## body-centered tetragonal zinc monoxide
DFT-PBEsol results
Voigt–Reuss–Hill shear modulus: 32.37 GPa
VRH Young's modulus: 89.81 GPa
elastic stiffness c11: 150.6 GPa
elastic stiffness c12: 105.4 GPa
elastic stiffness c13: 122.6 GPa
experimental value: ZnO (P63mc): shear modulus = 45.5 GPa (298 K, isotropic average from single-crystal elastic constants), Young's modulus = 127 GPa (ceramic, 298 K, extrapolated to zero porosity)

## BiSbTe3 (space group R3m)
SevenNet-l3i5+D3(BJ) (machine-learned potential) results
Voigt–Reuss–Hill shear modulus: 16.22 GPa
VRH Young's modulus: 42.49 GPa
elastic stiffness c11: 62.65 GPa
elastic stiffness c12: 24.04 GPa
elastic stiffness c13: 29.67 GPa
elastic stiffness c33: 45.37 GPa

## AlO$_7$Si$_2$Y (space group C2)
SevenNet-l3i5 (machine-learned potential) results
Voigt–Reuss–Hill shear modulus: 69.52 GPa
VRH Young's modulus: 181.2 GPa
Poisson's ratio ν$_H$ in the Hill approximation: 0.303
longitudinal wave velocity of the polycrystalline aggregate: 8.041 km s⁻¹
transverse acoustic velocity v$_T$ in polycrystalline form: 4.273 km s⁻¹
Debye temperature Θ$_D$ from the average sound velocity: 634.2 K

## titanium orthosilicate (TiSiO$_4$) (space group F$\bar{4}$3m), input structure in space group F$\bar{4}$3m
rigid-ion Morse (force field) results
Voigt–Reuss–Hill shear modulus: 34.39 GPa
VRH Young's modulus: 93.32 GPa
elastic stiffness c11: 132.7 GPa
elastic stiffness c12: 96.51 GPa
elastic stiffness c44: 52.79 GPa
Poisson's ratio ν$_H$ in the Hill approximation: 0.357

## RuFe$_3$C$_4$ (ruthenium iron carbide) (space group R3)
PET-OMat-S (machine-learned potential) results
Voigt–Reuss–Hill shear modulus: 116.0 GPa
VRH Young's modulus: 292.0 GPa
elastic stiffness c11: 390.0 GPa
elastic stiffness c12: 120.9 GPa
elastic stiffness c13: 76.72 GPa
elastic stiffness c33: 489.9 GPa

## La2MnAlO6 (space group P4/mmm)
MACE-MPA-0 (machine-learned potential) results
Voigt–Reuss–Hill shear modulus: 89.35 GPa
VRH Young's modulus: 228.9 GPa
elastic stiffness c11: 289.6 GPa
elastic stiffness c12: 121.6 GPa
elastic stiffness c13: 128.4 GPa
elastic stiffness c33: 238.4 GPa

## TiO2 (space group Fd-3m)
RPBE results
Voigt–Reuss–Hill shear modulus: 16.83 GPa
VRH Young's modulus: 47.45 GPa
experimental value: TiO2 (phase not stated): Young's modulus = 290 GPa (ceramic); TiO2 (rutile, P42/mnm): shear modulus = 113.6 GPa (298 K)

## CuNi$_2$O$_3$ (copper nickel oxide) (space group Cmcm)
MACE-MPA-0 (machine-learned potential) results
remark: doubtful: it relaxed to a cell whose proportions differ from the given one's by over 8%
Voigt–Reuss–Hill shear modulus: 82.47 GPa
VRH Young's modulus: 217.1 GPa
highest Gamma-point phonon wavenumber of the calculated cell: 414.2 cm-1
relative energy vs. Cmmm ordering: 2.884 meV/atom
Poisson's ratio ν$_H$ in the Hill approximation: 0.317
longitudinal wave velocity of the polycrystalline aggregate: 6.794 km s⁻¹

## InGaAlAs$_3$ (indium gallium aluminum arsenide) (space group P3m1)
GFN1-xTB (tight binding) results
Voigt–Reuss–Hill shear modulus: 18.93 GPa
VRH Young's modulus: 51.39 GPa
elastic stiffness c11: 93.81 GPa
elastic stiffness c12: 46.28 GPa
elastic stiffness c13: 41.01 GPa
elastic stiffness c33: 95.54 GPa

## DyCo2SnGe (space group I4mm, no. 107)
PET-OMat-S (machine-learned potential) results
Voigt–Reuss–Hill shear modulus: 52.63 GPa
VRH Young's modulus: 135.8 GPa
elastic stiffness c11: 163.3 GPa
elastic stiffness c12: 76.13 GPa
elastic stiffness c13: 82.79 GPa
elastic stiffness c33: 160.3 GPa

## FeIr6Pt (space group P4/mmm)
MACE-MPA-0 (machine-learned potential) results
Voigt–Reuss–Hill shear modulus: 180.3 GPa
VRH Young's modulus: 460.3 GPa
elastic stiffness c11: 533.8 GPa
elastic stiffness c12: 256.2 GPa
elastic stiffness c13: 244.5 GPa
elastic stiffness c33: 531.1 GPa

## C$_5$Si$_4$V (space group Imm2)
MACE-MPA-0 (machine-learned potential) results
Voigt–Reuss–Hill shear modulus: 103.3 GPa
VRH Young's modulus: 263.3 GPa